| crystal | case | method | remark | Hf 4f core-level shift relative to the free HfF4 molecule (solid BE from EF, molecular BE from E_vac) [eV] |
|---|---|---|---|---|
| Ti3AlC(001)/m-HfO2(001)/Ti3AlC(001) stack | Hf atom (bonded to 1 H at 2.01 Å and 5 O at 2.04 to 2.37 Å; bonded to the added H; 2.9 Å into the monoclinic HfO2(001) from the electrode's outer plane) at H on O's site (1.6 Å into the monoclinic HfO2(001) from the electrode's outer plane) in a stack | LAK ΔSCF on r2SCAN geometries | atoms' shifts narrowly missed their lab check; one small model of the interface; the stack's own moments are left out; a final state screened by an electron from the metal, up to 1 eV under the poorly screened one; the oxide's binding energies are probably too high | -8.86 |